Calculated properties

| crystal | theory | remark | result |
|---|---|---|---|
| a-Ge–Si–Sb–Te (21 at.% Ge, 6 at.% Si, 28 at.% Sb and 45 at.% Te) | r2SCAN+rVV10 | a learned potential made the glass | mean Born charge (Ge) 1.58 e; mean Born charge (Sb) 1.64 e; mean Born charge (Si) 1.55 e; mean Born charge (Te) -1.95 e |
| amorphous Hf83Ta17 oxide | r2SCAN+rVV10 | a learned potential made the glass | mean Born charge (Hf) 5.08 e; mean Born charge (O) -2.49 e; mean Born charge (Ta) 5.90 e |
| amorphous Ta90Pb10 oxide | r2SCAN+rVV10 | a learned potential made the glass | mean Born charge (O) -2.52 e; mean Born charge (Pb) 3.25 e; mean Born charge (Ta) 6.23 e |
| amorphous Si86B7Zn7 oxide | r2SCAN+rVV10 | a learned potential made the glass; the cells have voids | mean Born charge (B) 2.18 e; mean Born charge (O) -1.62 e; mean Born charge (Si) 3.23 e; mean Born charge (Zn) 1.85 e |
| a-SiMgOx (Si:Mg = 76:24) | r2SCAN+rVV10 | a learned potential made the glass | mean Born charge (Mg) 1.98 e; mean Born charge (O) -1.63 e; mean Born charge (Si) 3.15 e |
| a-Ge–Se (24 at.% Ge and 76 at.% Se) | r2SCAN+rVV10 | a learned potential made the glass | mean Born charge (Ge) 2.35 e; mean Born charge (Se) -0.74 e |
| amorphous Hf59Ta22Al19 oxide | r2SCAN+rVV10 | a learned potential made the glass | mean Born charge (Al) 3.05 e; mean Born charge (Hf) 5.02 e; mean Born charge (O) -2.39 e; mean Born charge (Ta) 5.81 e |
| a-Ge–As–Te–Se (28 at.% Ge, 28 at.% As, 23 at.% Te and 21 at.% Se) | r2SCAN+rVV10 | a learned potential made the glass | mean Born charge (As) 0.17 e; mean Born charge (Ge) 1.99 e; mean Born charge (Se) -1.70 e; mean Born charge (Te) -1.10 e |
| a-Al-Hf-O-N (cation ratio Al:Hf = 70:30, N/(N+O) = 0.32) | r2SCAN+rVV10 | a learned potential made the glass | mean Born charge (Al) 2.81 e; mean Born charge (Hf) 4.54 e; mean Born charge (N) -2.63 e; mean Born charge (O) -2.21 e |
| amorphous Si68B17La15 oxynitride with 60% N | r2SCAN+rVV10 | a learned potential made the glass | mean Born charge (B) 2.00 e; mean Born charge (La) 4.02 e; mean Born charge (N) -2.35 e; mean Born charge (O) -2.01 e; mean Born charge (Si) 3.24 e |
| a-Hf-Al-O-N (cation ratio Hf:Al = 88:12, N/(N+O) = 0.41) | r2SCAN+rVV10 | a learned potential made the glass | mean Born charge (Al) 3.01 e; mean Born charge (Hf) 4.82 e; mean Born charge (N) -3.21 e; mean Born charge (O) -2.62 e |
| amorphous Zr51Si49 oxynitride with 33% N | r2SCAN+rVV10 | a learned potential made the glass | mean Born charge (N) -2.72 e; mean Born charge (O) -2.27 e; mean Born charge (Si) 3.50 e; mean Born charge (Zr) 4.78 e |
| amorphous Si58H42 at 1.839 g/cm³ | r2SCAN+rVV10 | a learned potential made the glass | mean Born charge (H) -0.55 e; mean Born charge (Si) 0.40 e |
| a-Zn0.72Ge0.28Ox | r2SCAN+rVV10 | a learned potential made the glass | mean Born charge (Ge) 3.28 e; mean Born charge (O) -1.91 e; mean Born charge (Zn) 2.12 e |
| a-La-Al-O-N (cation ratio La:Al = 61:39, N/(N+O) = 0.05) | r2SCAN+rVV10 | a learned potential made the glass | mean Born charge (Al) 2.60 e; mean Born charge (La) 4.02 e; mean Born charge (N) -2.60 e; mean Born charge (O) -2.35 e |
| amorphous Ge25Si25Te50 | r2SCAN+rVV10 | a learned potential made the glass | mean Born charge (Ge) 1.58 e; mean Born charge (Si) 1.19 e; mean Born charge (Te) -1.39 e |
| a-Sn0.64Ga0.36Ox | r2SCAN+rVV10 | a learned potential made the glass | mean Born charge (Ga) 3.08 e; mean Born charge (O) -2.05 e; mean Born charge (Sn) 4.10 e |
| amorphous Sn42In37Zn21 oxide | r2SCAN+rVV10 | a learned potential made the glass | mean Born charge (In) 3.32 e; mean Born charge (O) -2.10 e; mean Born charge (Sn) 4.01 e; mean Born charge (Zn) 2.19 e |
| amorphous Hf oxynitride with 35% N | r2SCAN+rVV10 | a learned potential made the glass | mean Born charge (Hf) 4.91 e; mean Born charge (N) -3.25 e; mean Born charge (O) -2.69 e |
| amorphous Al50Ba24Hf18La8 oxynitride with 22% N | r2SCAN+rVV10 | a learned potential made the glass | mean Born charge (Al) 2.56 e; mean Born charge (Ba) 2.71 e; mean Born charge (Hf) 4.17 e; mean Born charge (La) 3.95 e; mean Born charge (N) -2.55 e; mean Born charge (O) -2.17 e |
| a-La0.63Ti0.37Ox | r2SCAN+rVV10 | a learned potential made the glass | mean Born charge (La) 4.22 e; mean Born charge (O) -2.51 e; mean Born charge (Ti) 4.26 e |
| a-Al0.47Hf0.39Si0.14Ox | r2SCAN+rVV10 | a learned potential made the glass | mean Born charge (Al) 2.94 e; mean Born charge (Hf) 4.70 e; mean Born charge (O) -2.09 e; mean Born charge (Si) 3.40 e |
| amorphous In14Sn8Se78 | r2SCAN+rVV10 | a learned potential made the glass | mean Born charge (In) 2.99 e; mean Born charge (Se) -0.86 e; mean Born charge (Sn) 3.16 e |
| amorphous Zn66Si26W8 oxide | r2SCAN+rVV10 | a learned potential made the glass | mean Born charge (O) -1.84 e; mean Born charge (Si) 3.20 e; mean Born charge (W) 4.73 e; mean Born charge (Zn) 2.13 e |